First-principles data

Sr2Fe2O5 in Cmmm | r²SCAN linear response | magnon band width W_mag (linear-response method): 136 meV | θ_CW (linear response): -1139 K | spin-wave speed c from linear-response exchange parameters: 50.7 km s⁻¹
orthorhombic Fe₂BaAsTe₂ in No. 63 | r²SCAN linear response | magnon band width W_mag (linear-response method): 344 meV | θ_CW (linear response): -1097 K | spin-wave speed c from linear-response exchange parameters: 89.6 km s⁻¹